* Sc3Se (Pnma): DFT (r2SCAN) minimum scandium–selenium bond distance d_min 2.71 Å